{"formula": "Sr2CuUO6", "sg": "C2/m", "xc": "HSE06", "calculated bandgap energy [eV]": 3.25}
{"formula": "C14H8N4S6", "sg": "P-1, No. 2", "xc": "HSE06", "calculated bandgap energy [eV]": 1.26}
{"formula": "ZnZr6N4", "sg": "Cmcm", "xc": "r2SCAN", "spectral width of the hyperbolic regime [eV]": 0.00, "average interband ε₂ between 800 and 2500 nm": 37}
{"formula": "MnY2F8", "sg": "C2/m, No. 12", "xc": "HSE06", "maximum absolute local magnetic moment on Mn (atomic-sphere integration) [μ_B]": 4.39}
{"formula": "La3Pd2Zn2Si4", "sg": "Immm", "xc": "r2SCAN", "free-carrier plasma frequency [eV]": 2.62, "vF,rms [×10⁵ m/s]": 3.57, "ρλ [×10⁻¹⁶ Ω m²]": 28.5, "ωp,min [eV]": 2.02, "highest plasma frequency ωp in any direction [eV]": 2.89, "product of bulk resistivity and mean free path (ρ0λ) along the optimal axis [×10⁻¹⁶ Ω m²]": 20.2}
{"formula": "K2Ni(SO4)2·6H2O", "sg": "P2_1/c, No. 14", "xc": "r2SCAN+U", "effective mass of electrons [mₑ]": 47.00}
{"formula": "LaNi2Ge3", "sg": "I4/mmm", "xc": "r2SCAN", "average La Bader charge [e]": 1.51, "average Ni Bader charge [e]": -0.39, "average Ge Bader charge [e]": -0.24}
{"formula": "Al3ZnAu4Sr2", "sg": "P-4m2, No. 115", "xc": "r2SCAN", "free-carrier plasma frequency [eV]": 4.82, "vF,rms [×10⁵ m/s]": 6.26, "ρλ [×10⁻¹⁶ Ω m²]": 14.0, "ωp,min [eV]": 3.87, "highest plasma frequency ωp in any direction [eV]": 5.23, "product of bulk resistivity and mean free path (ρ0λ) along the optimal axis [×10⁻¹⁶ Ω m²]": 11.6}